Simulation summary

| crystal | symmetry | system | theory | remark | result | expt. |
|---|---|---|---|---|---|---|
| ZrRuN | P4/nmm, No. 129 | - | HSE06 | - | elastic stiffness c33 473.9 GPa; elastic stiffness c44 140.5 GPa; isotropic Poisson ratio (VRH) 0.246; longitudinal wave speed c_L in a polycrystal 7.389 km s⁻¹; v_t (polycrystal) 4.291 km s⁻¹; θ_D from elastic constants 608.6 K | - |
| CaAg2S2 | P-3m1, No. 164 | - | LDA | without LO-TO splitting | maximum zone-center phonon frequency (no LO-TO splitting) 270 cm⁻¹ | - |
| AlBN2 | Pm, No. 6 | +2% uniaxial strain along [100] | RS-DDH | - | calculated direct band gap 4.917 eV | - |
| Nb4Pt | C2/m, No. 12 | - | HSE06 | without LO-TO splitting | maximum zone-center phonon frequency (no LO-TO splitting) 241 cm⁻¹ | - |
| ZrRh2Cu | Fm-3m, No. 225 | - | PBEsol | - | E_form -0.52 eV/atom | - |
| Bi2STeBr2 | P3m1 | - | r2SCAN+D3(BJ) | - | average volume per atom 32.6 A^3/atom | - |
| Cd2Hg2ZnSe5 | R3m, No. 160 | +1.2% biaxial strain in the (10-10) plane | r2SCAN | - | lattice parameter along the a axis 4.251 angstrom; c lattice constant 53.32 angstrom; mass density 6.406 g cm⁻³; average nearest-neighbor distance 2.606 angstrom; shortest Hg–neighbor distance in the first coordination shell 2.662 angstrom; maximum distance from Hg to its first-shell neighbors 2.674 angstrom | - |
| Nb3Al5 | Pmmm, No. 47 | - | r2SCAN | - | density of states within about 0.2 eV of the Fermi energy 0.498 states/eV per atom | - |
| InGa3N4 | Pm, No. 6 | - | HSE06 | - | average N-site bond length (4 nearest neighbors) 2.003 angstrom | - |
| IrCu3 | Pmm2, No. 25 | - | AM05 | - | density of states within about 0.2 eV of the Fermi energy 0.699 states/eV per atom | - |
| HgPb2Cl4 | C2/m, No. 12 | - | r2SCAN | - | average ε_∞ 3.779; n_∞ (orientational average) 1.944 | - |
| LiFeO2 | P2/c | - | PBEsol | - | highest phonon frequency at q = 0 for the cell used in the calculation 557.8 cm⁻¹; maximum spin magnetic moment on a single atom 3.462 μ_B | LiFeO2 (tetragonal, I41/amd): ordered moment 4.5 μB (for Fe, 77 K) |
| Nb3VO10 | P1, No. 1 | - | r2SCAN | - | E_form -2.69 eV/atom | - |
| Pt2Si2S5O | Cm, No. 8 | - | r2SCAN+rVV10 | - | average distance d_avg from S to the 2 nearest atoms 2.208 angstrom; average distance d_avg from O to the 2 nearest atoms 1.749 angstrom | - |
| GeSb2S2Te2 | R3m, No. 160 | +3.6% shear strain between [11-20] and [0001] | LDA | without LO-TO splitting | maximum zone-center phonon frequency (no LO-TO splitting) 247 cm⁻¹ | - |
| Rb2RuClBr5 | I4mm | - | PBEsol | - | minimum optical phonon frequency ω_min at the Γ point (imaginary modes negative) 24.42 cm⁻¹ | - |